crystal	space group	case	method	remark	result	experiment
Sc2TcPt	Fm-3m	-	DFT-PBEsol	-	bulk resistivity at room temperature 6.2 μΩ·cm	-
tetragonal MoMnRh$_{2}$	I4/mmm	-	DFT-r2SCAN	-	enthalpy of formation -0.24 eV/atom	-
orthorhombic TiOBr$_{2}$	Imm2	-	r²SCAN+rVV10 with independent particles and HSE06's gap, where absorption reaches 1 per μm	by direct transitions alone, 0.19 eV above the indirect gap	absorption onset (α = 1 μm⁻¹) 2.84 eV	-
MgLi2SiTe4	I-4, no. 82	-	DFT-r2SCAN	-	ρ 3.88 g/cm3; atomization energy per atom 3.08 eV/atom	-
orthorhombic Ba$_{2}$AgO	Cmme	-	r²SCAN+rVV10	-	ρ 4.89 g/cm3; atomization energy per atom 4.03 eV/atom; DOS(E$_{F}$) 0.456 per eV per atom	-
NiAs-type NbS	P6$_{3}$/mmc	-	phonons alone in PBEsol, at 300 K	-	300 K mean free path of conduction electrons 2.5 nm	-
rutile SnO2	P42/mnm	-	an independent-particle absorption spectrum (r²SCAN+rVV10, shifted to HSE06's gap)	-	birefringence Δn at 589 nm 0.074; index of refraction n for 589 nm light 1.97; calculated optical absorption edge minus bandgap 0.79 eV	size of the birefringence = 0.096 (cassiterite, at 589 nm, mean value, natural mineral), refractive index = 2.006 (rutile)
Zr5Sn3O	P63/mcm	-	DFT-r2SCAN	-	enthalpy of formation -1.14 eV/atom	-
Rb2ScInO4	P-3m1	carriers: electrons	PBEsol, with the gap widened to HSE06's	-	optical dielectric constant ε$_{∞}$ with the gap opened to match HSE06 3.6; ε$_{static}$ (E$_{g}$ widened to the HSE06 value) 16.8	-
cubic Li$_{2}$PdSb	F-43m	-	DFT-r2SCAN	-	enthalpy of formation -0.69 eV/atom	-
orthorhombic K$_{2}$CuP	Cmcm	-	an optimally tuned hybrid with spin-orbit coupling	-	calculated VBM–CBM gap 2.25 eV	-
cubic MgZr$_{3}$N	Pm-3m	-	DFT-PBEsol	-	300 K nanowire resistivity for a square cross section 8 nm on a side 50.5 μΩ·cm	-
tetragonal HfMo$_{2}$O$_{8}$	P4/nnc	-	DFT-r2SCAN	-	ρ 5.06 g/cm3; ΔE vs. competing phases 21 meV atom⁻¹; atomization energy per atom 6.20 eV/atom	-
Ni4Be3Ge	P4/mmm	-	DFT-PBEsol	-	mean atomic volume 9.6 Å3/atom	-
triclinic In$_{3}$PO$_{4}$	P1	-	DFT-r2SCAN	-	enthalpy of formation -1.59 eV/atom	-
K4HgAs2	R-3m	-	r²SCAN+rVV10 with independent particles and r²SCAN+rVV10's gap	-	IPA optical dielectric constant 5.98; difference in optical absorption threshold between polarizations 0.13 eV	-